Q: What does r2SCAN give for an O atom (bonded to 3 Ga; 3.07 Å from the defect) at an O vacancy (charge +2; the missing O was bonded to 2 Ga and 1 Zn; nearest metals Zn at 2.2 Å, Ga at 2.7 Å, Ga at 3.3 Å, Ga at 3.5 Å and Zn at 3.5 Å) in Ga-Zn-O in the amorphous phase (Ga:Zn at. ratio 2:1) (remark: not checked against measurements; a learned potential made the glass; without the cell's charged background, about 0.2 eV higher per unit of positive charge; with the core hole its sign may differ)?
A: The initial-state O 1s core-level binding energy shift relative to the O average in the defect-free film is 0.30 eV and the initial-state O 1s core-level binding energy shift relative to the same atom in the defect-free structure is -0.27 eV.

Task: estimate the r2SCAN+rVV10 result for wz-Zn0.67Mg0.33O with Si and compensating vacancies on 4.17% and 4.17% of the cation lattice sites, respectively (fully relaxed Zn28Mg16Si2O48 supercell, one special quasi-random structure).
Answer: effective CN of Zn 3.9, mean interatomic distance from Zn to its bonded neighbors 1.967 Å, effective CN of Mg 4.0, mean interatomic distance from Mg to its bonded neighbors 1.961 Å, effective CN of Si 3.9 and mean interatomic distance from Si to its bonded neighbors 1.651 Å